Computed values

* tantalum nitride [P-6m2, no. 187], Fe-for-Ta substitution (Fe_Ta): r2SCAN Bader charge on Fe 0.79 e, Fe site moment, m(Fe) 2.88 Bohr magnetons, trace of the relaxation volume tensor -2.9 Å^3, shortest Fe-N interatomic distance 2.28 Å, shortest Fe-Ta interatomic distance 2.83 Å
* tantalum diboride [P6/mmm, no. 191], Fe diffusing interstitially: r2SCAN q_Bader(Fe) at the transition state -0.34 e, μ(Fe) at the transition state 0 Bohr magnetons, relaxation volume ΔV_rel at the transition state 17.7 Å^3, minimum Fe-B distance at the transition state 1.94 Å, minimum Fe-Ta distance at the transition state 2.00 Å
* α-cristobalite SiO2(101) surface with 4.9 single silanol groups per nm², Fe atom (in FeHS; bonded to S, and to 2 O of the surface) of the adsorbed product of the step O-Fe(C5H5)* + H2S → O-Fe(SH)* + CpH (earlier: FeCp2 binds at O-H and loses Cp as CpH), coverage 0.61 × 10¹⁴ cm⁻²: r²SCAN on r²SCAN+rVV10 geometries (remark: the product may have lower forms) Bader atomic charge q(Fe) in the electronic ground state 1.23 e, ground-state local spin moment of Fe 3.49 Bohr magnetons
* titanium silicon carbide [P6_3/mmc, no. 194], Fe diffusing interstitially: r2SCAN Q_Bader(Fe), lowest-energy state -0.75 e, μ(Fe) in the lowest-energy state 1.58 Bohr magnetons, ground-state relaxation volume 9.5 Å^3, d_min(Fe-Si) in the lowest-energy configuration 2.19 Å, d_min(Fe-Ti) in the lowest-energy configuration 2.49 Å
* trimolybdenum silicide [Pm-3n, no. 223], Fe-for-Si substitution (Fe_Si): r2SCAN Bader charge on Fe -0.10 e, Fe site moment, m(Fe) 2.79 Bohr magnetons, trace of the relaxation volume tensor 1.2 Å^3, shortest Fe-Mo interatomic distance 2.73 Å
* OsAl [Pm-3m, no. 221], Fe diffusion via vacancies, on the Al sublattice, in a pair with one Al vacancy: r2SCAN (remark: in the lowest pair an atom of Os has filled the Al vacancy and left its own site empty) Q_Bader(Fe), lowest-energy state 0.62 e, μ(Fe) in the lowest-energy state 2.59 Bohr magnetons, ground-state relaxation volume -2.1 Å^3, d_min(Fe-Os) in the lowest-energy configuration 2.55 Å, d_min(Fe-Al) in the lowest-energy configuration 3.00 Å